Computed values

| Crystal | Symmetry | Case | Theory | Remark | ΔEf [eV] |
|---|---|---|---|---|---|
| NbP | I41md | neutral Nb vacancy, 36-atom cell, Nb-rich | DFT-PBE | doubtful | 4.47 |